Calculated properties

Task: estimate the HSE06 ΔSCF on r²SCAN+rVV10 geometries result for a surface Y atom (bonded to 5 O, and to S of the adsorbate; 1.5 Å below the adsorbate-free surface's top heavy atom; one of 3 alike) beside the adsorbed product of the step OH* + EtSH → SEt* + H2O on bixbyite (Ia-3) Y2O3 with a hydroxylated (111) face carrying bridging OH at an areal density of 3.1 nm⁻² (at a coverage of 0.52/nm²) (remark: its lab check passed, but had no case like this; the product may have lower forms; less sure for a transition metal in a compound).
Answer: EB(Y 3d5/2) − EB(substrate Y 3d5/2) 0.25 eV